First-principles data

With RPBE ΔSCF on r2SCAN+rVV10 geometries, we obtain for a B atom (in BCl2; bonded to 2 Cl, and to O of the surface) of reacted BCl3 (split into BCl2 (on O and Ru) and Cl (on Ru)) on (2×2)-O/Ru(0001) (0.25 ML, hcp hollow) (coverage 0.99 per nm²) (remark: its lab check passed, but had no case like this; other products may be lower) an E_B(B 1s) (E_F = 0, calibrated to one experimental line) of 191.52 eV. With optB88-vdW//rev-vdW-DF2, we obtain for an adlayer of MoCp on Mo(321) (1.67 nm² cell) (remark: not checked against measurements) an average formation energy per adsorbed species at 0.6 per square nanometre, referred to solid molybdenum and the gases CH4 and H2 of 3.76 eV, an average formation energy per adsorbed species at 1.2 per square nanometre, referred to solid molybdenum and the gases CH4 and H2 of 3.63 eV, an average formation energy per adsorbed species at 1.8 per square nanometre, referred to solid molybdenum and the gases CH4 and H2 of 3.67 eV, an average formation energy per adsorbed species at 2.4 per square nanometre, referred to solid molybdenum and the gases CH4 and H2 of 3.66 eV, an average formation energy per adsorbed species at 3.6 per square nanometre, referred to solid molybdenum and the gases CH4 and H2 of 4.15 eV and an average formation energy per adsorbed species at 4.2 per square nanometre, referred to solid molybdenum and the gases CH4 and H2 of 4.34 eV. With r2SCAN with HSE06 band edges, we obtain for a lead substitutional on magnesium in MgO (magnesium monoxide) a zero-phonon energy for electron capture at a centre of charge +1 of 3.39 eV, a Franck-Condon shift d_FC for capture of an electron by a center of charge +1 of 1.14 eV, an average vibrational quantum for electron capture by a centre of charge +1 of 85 meV, a lower bound on the Huang–Rhys factor S for electron capture in charge state +1 of 13.4, a configuration-coordinate crossing-point barrier for electron capture by the +1 charge state of 1.11 eV and a 300 K emission peak width (FWHM) for capture of a CBM electron by the +1 charge state of 0.76 eV. With PBEsol ΔSCF on r2SCAN+rVV10 geometries, we obtain for an S atom (bonded to 2 O, and to Cu of the surface) of intact adsorbed SO2 on clean Cu(111) surface (coverage 1.14 per nm²) (remark: not checked against measurements) a ΔBE(S 2p3/2) vs. S bonded to 2 O in gas-phase SO2, after adding the work function Φ of the adsorbate-free surface of -5.56 eV. Calculations on the reaction MoF6 → MoF5* + F* at a full inhibitor layer of butylphosphonic acid (bound by BuPO3H2 + OH* → PC4H10O3* + H2O; 3.4 per nm²), less one molecule per cell, on amorphous SiO2 with 4.1 OH/nm² (1.45 nm² cell) with HSE06-D3(BJ)//r2SCAN+rVV10 (remark: not checked against measurements; an unconfirmed saddle; one patch of a glass that a learned potential made; the slab has a lower form) yield an E_TS − E(separated reactants) of 0.75 eV and an activation energy E_a referenced to the adsorbed state of 1.71 eV. With GGA-PBEsol, we obtain for a perovskite BaTiO3 supercell of 8 formula units with 2 Ba replaced by Y and another 1 Ba removed (lowest arrangement found, stress-free, space group P4mm) (remark: not checked against measurements; functionals give different forms of the perovskite cell) a frequency of the lowest optical mode at Γ in the 39-atom cell without LO-TO splitting of 70 cm-1 and a highest Γ-point optical phonon frequency (39-atom cell, without LO-TO splitting) of 809 cm-1. Calculations on interstitial arsenic in GaAs (gallium monoarsenide) (charge +1, atom: Ga with 4 As at 2.45 to 2.51 Å, 4.2 Å from the defect) with HSE06 ΔSCF on r2SCAN geometries (remark: such values missed their lab check, which had only other elements; one k-point can split like atoms by about 0.3 eV) yield a Ga 2p core-level binding energy shift from the defect-free crystal of 0.33 eV. Calculations on the decomposition of chemisorbed or physisorbed CH3Cl to surface-bound CH3 and Cl on Al/Rh-terminated RhAl(110) with harmonic transition-state theory on optB88-vdW//rev-vdW-DF2 (remark: the same calculation in rev-vdW-DF2 missed its lab check on barriers) yield a base-10 logarithm of the forward reaction rate constant in s⁻¹ at 200 °C of 6.6, a base-10 logarithm of the forward reaction rate constant in s⁻¹ at 300 °C of 7.8, a base-10 logarithm of the forward reaction rate constant in s⁻¹ at 400 °C of 8.7, a log10 of the site-normalized backward rate constant in s⁻¹ at unit coverages, 300 °C of -1.2 and a log10 of the fraction of gas-phase collisions with the surface that lead to reaction at 300 °C of -3.3. Calculations on a Hf atom (bonded to 7 O at 1.94 to 2.65 Å; 0.6 Å into the monoclinic HfO2 from the interface) in a stack of monoclinic HfO2(001) film on an amorphous SiO2 substrate with HSE (remark: one small model of the interface) yield a q_IAO(Hf) in the ground state of 1.64 e. Calculations on an O atom (bonded to 2 In, 1 Ga and 1 Zn; 2.96 Å from the defect) at an O vacancy holding one H (charge -1; as H on metal; the missing O was bonded to 2 Ga and 1 Zn; nearest metals Zn at 1.5 Å, Ga at 1.7 Å, Ga at 2.1 Å, In at 3.3 Å and In at 3.8 Å) in a-InGaZnO4 (low density, 5.24 g/cc) with r²SCAN (remark: such values missed their lab check; a learned potential made the glass; metals trap two of the electrons, and in HSE06 such forms are almost never as stable as charge +1) yield a nuclear quadrupole coupling constant C_Q of ¹⁷O of 1.68 MHz and a η_Q of 0.67. With ωB97M-V//ωB97X-D3(BJ), we obtain for the gas-phase reaction e + SiHCl → SiH + Cl⁺ + 2e (remark: not checked against measurements) a thermochemical reaction threshold ΔE(0 K) of 17.50 eV. Calculations on the reaction Hf-O + H2 → Hf-H + H-O of one molecule with one Hf-O bond in HfO2 in the amorphous state (lowest found in a search over such bonds) with r2SCAN+rVV10 (remark: barely checked against measurements; a learned potential made the glass; probably about 0.2 eV too low, to judge by coupled cluster on molecules; the search is unsure in glasses with a metal; the attacked bond doesn't fully break; a higher saddle may lie on the way) yield a transition state energy E_TS (referenced to the free gas and pristine glass) of 0.60 eV. Calculations on the Σ9 (221)[1-10] symmetric tilt grain boundary in rock-salt TiN with GGA-PBEsol (remark: not checked against measurements) yield a grain-boundary energy, γ_GB of 2.474 J/m². Calculations on the reaction Co(iPr-amd)2* → Co(iPr-amd)* + iPr-amd* on Al/Co-terminated CoAl(110) (iPr-amd: N,N'-diisopropylacetamidinate) with optB88-vdW//rev-vdW-DF2 (remark: the same calculation in rev-vdW-DF2 missed its lab check; the saddle has no imaginary mode on a rigid slab; the program warned about an electronic state; DFT didn't follow the whole path) yield a saddle-point energy with respect to the gaseous reactant of -2.15 eV. Calculations on C_S in free-standing monolayer 1T-HfS2 with rev-vdW-DF2 (remark: the same atoms are lower as another defect; a lower bound, as the guest's own compounds aren't counted; not checked against measurements) yield an E_f (q = 0), Hf-rich, μ_C from graphite of 2.64 eV and an E_f (q = 0), S-rich, μ_C from graphite of 5.00 eV. Calculations on the reaction H2O(g) → OH* + H* (dissociative adsorption; OH goes to the Si atom and H to the C atom) at an atom of a step's edge and a top atom bonded to it (bare C and bare Si) on 4H-SiC(0001) with bilayer-height steps and H termination away from the reaction site (2.62 nm² cell) with HSE06-D3(BJ)//r2SCAN+rVV10 (remark: r2SCAN+rVV10 missed its lab check on barriers) yield an E_a (relative to the adsorbed state) of 0.30 eV, a saddle-point energy relative to the separated reactants of -0.99 eV and a reverse barrier height E_b,rev of 2.97 eV.